DFT results

According to DFT-r2SCAN, CsMg(BF4)3 (R-3c, #167) has a volume of 14.2 Å³/atom.
According to r²SCAN+rVV10, V2MoSe6 (P6_3/mmc, #194) has a volume of 20.6 Å³/atom.
According to DFT-r2SCAN, MoFe3Au3ZnSn (P4mm, #99) has a volume of 15.9 Å³/atom.
According to DFT-r2SCAN, Ga2SiO5 (Cmc2_1, #36) has a volume of 13.5 Å³/atom.